We ran HSE06-D3(BJ)//r2SCAN+rVV10 on the etch step (*O)SiF3 + HF(g) + H2O(g) → *OH + H2O(g) + SiF4(g) (HF breaking the last Si-O back bond, with H2O as the proton's relay; once the site has reacted with 1 HF) on α-quartz SiO2(0001) with 9.7 geminal OH groups per nm² (lateral cell area of 1.44 nm²) (remark: r2SCAN+rVV10 missed its lab check on barriers; a higher saddle may lie on the way) and found that its transition-state energy (relative to the separated reactants) is 0.04 eV.